Computed values

formula  space group  system  method  result
L12 Ni3Fe  Pm-3m  +3% biaxial strain in the (001) plane, other dimensions held  SevenNet-l3i5 (machine-learned potential)  strain energy per atom 25.17 meV atom⁻¹; average of the two in-plane principal stresses (tension taken as positive) 11.48 GPa
Ni<sub>8</sub>PdPtFe<sub>2</sub>  P2/m, #10  (001) in-plane biaxial strain of +3%, no out-of-plane cell relaxation  EAM (force field)  strain energy per atom 22.98 meV atom⁻¹; average of the two in-plane principal stresses (tension taken as positive) 9.668 GPa
Au<sub>2</sub>P<sub>3</sub>  C2/m, #12  +3% [001] uniaxial strain  PET-OMat-S (machine-learned potential)  strain energy per atom 3.370 meV atom⁻¹; uniaxial stress (tension positive) 1.801 GPa
SiGe  Cm, #8  -0.8% biaxial strain parallel to (001)  DFT (PBE)  strain energy per atom 1.746 meV atom⁻¹; average of the two in-plane principal stresses (tension taken as positive) -1.535 GPa
tetragonal TiSrO<sub>3</sub>  I4/mcm, #140  (001) in-plane biaxial strain of -3%, no out-of-plane cell relaxation  DFT-LDA  strain energy per atom 32.11 meV atom⁻¹; average of the two in-plane principal stresses (tension taken as positive) -16.00 GPa
wurtzite BP  -  (0001) in-plane biaxial strain of +2%, no out-of-plane cell relaxation  PET-OMat-S+D3(BJ) (machine-learned potential)  strain energy per atom 12.74 meV atom⁻¹; average of the two in-plane principal stresses (tension taken as positive) 8.589 GPa
CdMg3S2Se2  Cmm2  +0.75% biaxial strain in the (001) plane  DFT (PBE)  strain energy per atom 0.387 meV atom⁻¹; average of the two in-plane principal stresses (tension taken as positive) 0.311 GPa
Sn<sub>8</sub>Pd<sub>3</sub>Au<sub>5</sub>  P-3m1, #164  +1.5% biaxial strain parallel to (0001)  PET-MAD-S 1.6 (machine-learned potential)  strain energy per atom 4.492 meV atom⁻¹; average of the two in-plane principal stresses (tension taken as positive) 2.151 GPa
AlAg  C2/m  +0.5% biaxial strain in the (100) plane  EAM (force field)  strain energy per atom 0.416 meV atom⁻¹; average of the two in-plane principal stresses (tension taken as positive) 0.774 GPa
AlPO<sub>4</sub>  I-4, #82  -2% biaxial strain parallel to (001)  DFT (PBEsol)  strain energy per atom 1.279 meV atom⁻¹; average of the two in-plane principal stresses (tension taken as positive) -0.650 GPa
HgCdSSe  P3m1, #156  ε = +1.5% along [11-20], all other strain components zero  DFT-LDA  strain energy per atom 1.644 meV atom⁻¹; uniaxial stress (tension positive) 1.332 GPa
GeSi2  P-3m1  -2.4% biaxial strain in the (0001) plane  DFT (PBEsol)  strain energy per atom 16.01 meV atom⁻¹; average of the two in-plane principal stresses (tension taken as positive) -5.252 GPa